| formula | system | theory | remark | result |
|---|---|---|---|---|
| gas-phase ion-pair formation e⁻ + MnCp2 → MnCp⁺ + Cp⁻ + e⁻ | - | PBE0-D3(BJ)//ωB97X-D3(BJ) | not checked against measurements; a ground state's spin is unsure | thermodynamic energy threshold E$_{thr}$ at 0 K 7.49 eV |
| transition state of the gas-phase ligand exchange Co(tmeda)Cl2 + Si2H6 → CoH(tmeda)Cl + SiH3SiH2Cl | quartet path; tmeda: tetramethylethylenediamine | ωB97X-D3(BJ) | - | Co···Cl separation in the bond undergoing cleavage 2.46 Å; MBO of the breaking Co–Cl bond 0.40; Si···H separation in the bond undergoing cleavage 1.69 Å; MBO of the breaking Si–H bond 0.47; length of the forming Co–H bond 1.72 Å; Mayer bond order between the bond-forming Co and H atoms 0.41 |